DFT results

[MS-B86bl] Cu-Ni-Al compound CuNiAl in P3m1, No. 156: volume = 12.4 Å³ per atom
[r2SCAN meta-GGA] NiRhAl4 in Cmmm: volume = 13.5 Å³ per atom
[DFT (PBEsol)] Ta-Ti-Fe compound Ta₄TiFe in C2/m, No. 12: volume = 16.0 Å³ per atom
[DFT (PBEsol)] LaBiAl₂O₆ (lanthanum bismuth aluminum oxide) in P4/mmm, No. 123: volume = 10.7 Å³ per atom